First-principles data

Compound, Space group, System, Method, Result
BeNi3Si4, No. 2, -, "PBEsol+DMFT at 600 K with a fixed double counting, paramagnetic", "charge gap of the paramagnetic DMFT solution 0.0 eV; m*/m_DFT from DMFT 1.10; linear specific-heat coefficient γ (DMFT, per f.u.) 4.1 mJ/(mol K²); largest instantaneous local magnetic moment along one axis from DMFT 0.96 Bohr magnetons; largest long-time local moment (z component, paramagnetic DMFT) 0.05 Bohr magnetons"
Ti8MnB18, R-3m, "double counting: fixed, bands: r2scan, kelvin: 600", "r2SCAN+DMFT at 600 K with a fixed double counting, paramagnetic", charge gap of the paramagnetic DMFT solution 0.0 eV; long-time local moment from DMFT 1.61 Bohr magnetons; DMFT instantaneous local magnetic moment 2.47 Bohr magnetons
La2FeTiAsN3, P4/nmm, "double counting: fixed, bands: pbesol, kelvin: 600", "PBEsol+DMFT at 600 K with a fixed double counting, paramagnetic", "charge gap of the paramagnetic DMFT solution 0.0 eV; largest long-time local moment (z component, paramagnetic DMFT) 1.23 Bohr magnetons; largest instantaneous local magnetic moment along one axis from DMFT 2.17 Bohr magnetons"
Y6Fe3Ni, Cm, "double counting: fixed, bands: r2scan, kelvin: 600", "r2SCAN+DMFT at 600 K with a fixed double counting, paramagnetic", "charge gap of the paramagnetic DMFT solution 0.0 eV; largest long-time local moment (z component, paramagnetic DMFT) 1.30 Bohr magnetons; largest instantaneous local magnetic moment along one axis from DMFT 2.12 Bohr magnetons"
NiCo6Ta, No. 123, "double counting: fixed, bands: pbesol, kelvin: 600", "PBEsol+DMFT at 600 K with a fixed double counting, paramagnetic", "charge gap of the paramagnetic DMFT solution 0.0 eV; m*/m_DFT from DMFT 2.01; linear specific-heat coefficient γ (DMFT, per f.u.) 101.8 mJ/(mol K²); largest long-time local moment (z component, paramagnetic DMFT) 1.03 Bohr magnetons; largest instantaneous local magnetic moment along one axis from DMFT 1.69 Bohr magnetons"
Ru2CoTa, No. 123, "double counting: fixed, bands: r2scan, kelvin: 600", "r2SCAN+DMFT at 600 K with a fixed double counting, paramagnetic", "charge gap of the paramagnetic DMFT solution 0.0 eV; largest long-time local moment (z component, paramagnetic DMFT) 1.16 Bohr magnetons; largest instantaneous local magnetic moment along one axis from DMFT 1.72 Bohr magnetons"
RuCoFe2Sc2, No. 12, "double counting: fixed, bands: r2scan, kelvin: 600", "r2SCAN+DMFT at 600 K with a fixed double counting, paramagnetic", "charge gap of the paramagnetic DMFT solution 0.0 eV; largest long-time local moment (z component, paramagnetic DMFT) 1.10 Bohr magnetons; largest instantaneous local magnetic moment along one axis from DMFT 2.07 Bohr magnetons"
PdFe2Sb6, No. 58, "double counting: fixed, bands: r2scan, kelvin: 600", "r2SCAN+DMFT at 600 K with a fixed double counting, paramagnetic", "charge gap of the paramagnetic DMFT solution 0.0 eV; largest long-time local moment (z component, paramagnetic DMFT) 0.69 Bohr magnetons; largest instantaneous local magnetic moment along one axis from DMFT 1.72 Bohr magnetons"